Calculated properties

[DD-RSH-CAM] rock-salt PbS, interstitial Cl atom: d_min(Cl–Pb), q = -1 = 2.78 angstrom